Calculated properties

Within RPBE on r2SCAN geometries, Nb on Ru's site in amorphous Ru50Zr50 (mean over sites) (remark: not checked against measurements; a learned potential made the glass; sites were chosen for an easy hop of the host's atom) is found to have a migration energy for exchange with a neighbouring Ru vacancy of 1.19 eV.

Within r2SCAN, an ordered alloy with Re on 1 of 16 W sites in wolfram in No. 229 (neutral W₁₅Re supercell, space group Pm-3m, uniaxial tension along [100], transverse stresses relaxed) is found to have an E_strain at tensile strain ε = 13.6% of 262.8 meV per atom, an E_strain at tensile strain ε = 15% of 303.3 meV per atom and an E_strain at tensile strain ε = 17.5% of 370.2 meV per atom.

Within CCSD(T)//PBE0-D3(BJ), the gas-phase reaction InCl2(O2CH) → InCl2 + O2CH (remark: not checked against measurements; a large T1 diagnostic; the program warned about an electronic state) is found to have a bond dissociation enthalpy (BDE) at 298 K of 404.3 kJ mol⁻¹.

Ru incorporated on the Cd sublattice in cubic cadmium(II) telluride (defect charge of +2) was studied in r2SCAN, where its atoms-in-molecules (AIM) charge of one tellurium atom 2.5 Å from the defect's center equals -0.35 e, its Te Bader charge (mean of 3 atoms, 2.6 Å from defect centre) equals -0.35 e and its Cd Bader charge (mean of 12 atoms, 4.6 Å from defect centre) equals 0.59 e.

Interstitial C in orthorhombic rhodium monosilicide in No. 62 (preferred site, C with 3 Si and 2 Rh as neighbors, host Si displaced from regular lattice positions) was studied in r2SCAN, where its C vibrational energy ħω (lowest of three modes, frozen host lattice) equals 51 meV, its C vibrational energy ħω (middle of three modes, frozen host lattice) equals 72 meV and its highest C vibrational frequency ħω in the rigid-lattice approximation equals 105 meV.

Within r2SCAN+rVV10, an m-HfO₂ (1̄11) slab in vacuum (P21/c, 6 cation layers) (2 H₂O adsorbed per face, 2 Al for Hf and 1 O vacancy per 44 Å² cell, dopants in the outermost cation layer) (remark: not checked against measurements; includes a lasting rearrangement of the host; sensitive to the arrangement of H) is found to have a dopant-induced shift in the vacuum-level step ΔE_vac (dopant side minus far side) of -0.82 eV.

Within r2SCAN+rVV10//rev-vdW-DF2, CH3CHI adsorbed on Ru(0001) precovered with 1.9 (Cp) per nm² (1.59 nm² cell) (remark: the same calculation in rev-vdW-DF2 missed its lab check on clean surfaces; an adsorbed state may be short-lived; the clean surface's cell may differ in width) is found to have a coverage-induced change in adsorption energy from the clean surface (positive if weaker) of 0.16 eV.

Within r2SCAN+rVV10, the band of the O-H stretch of weakly hydrogen-bonded OH bonded to Ga (one mode per cell) at the reacting site before the step O-H* + WF6 → O-WF5* + HF on InGaZnO₄ (amorphous, surface OH: 6.9 nm⁻²) (A_cell = 1.2 nm²) (remark: not checked against measurements; one small patch, and a learned potential made the glass) is found to have an out-of-plane IR intensity per cell of 0.9 km/mol.

transition state 3 for the OH⁻-mediated scission of the Si–Si bond in SiH₂(SiH₃)–SiH₃ (model cluster for Si) in water (no further explicit waters, etchant at 1 mol/L, associative path; at this point: H transfer) was studied in ωB97M-V/SMD//B3LYP-D4, where its IAO-derived charge of the silicon center equals 0.86 e and its IAO charge on the leaving Si equals 0.01 e.

Within HSE06-D3(BJ)//r2SCAN+rVV10, the reaction O-H* + (O)2AlMe* → (O)3Al* + CH4 (later ligand exchange; following O-H* + AlMe3 → O-AlMe2* + CH4 and then O-H* + O-AlMe2* → (O)2AlMe* + CH4; the grafted Al is bonded to two O and one OH of the surface) on OH-terminated α-Al₂O₃(0001) with a bridging-OH coverage of 15.3 per nm² (lateral cell area of 1.37 nm²) (remark: not checked against measurements) is found to have a ΔE_rxn (separated products) of 0.11 eV, a reaction energy to separated products at the most favourable site found of -0.06 eV, an E_rxn, adsorbed final state, no desorption of -0.06 eV and a desorption energy of the volatile product of 0.17 eV.

the transition state for diffusion of Cl into the Al/Rh-terminated RhAl(110) surface (1.3 Cl atoms/nm², between its most stable site on the surface and that 2.15 to 4.3 Å deep) was studied in rev-vdW-DF2 (remark: the saddle leads to a state with a displaced host atom), where its frozen-host vibration frequency of the chlorine atom for the softer of its two modes transverse to the path equals 224 1/cm and its Cl vib. freq. (fixed host, higher of 2 modes ⊥ to path) equals 343 1/cm.

Within r2SCAN, Tc incorporated on the Ti sublattice in rutile titanium(IV) oxide (total spin moment of 3 μB in the 0 charge state and 2 μB in the -1 charge state) (remark: one charge would lose its carrier to a band; depends on the cell's size; such energies were too low in their lab check) is found to have a vertical photoionisation energy for electron release from charge state -1 of 0.73 eV.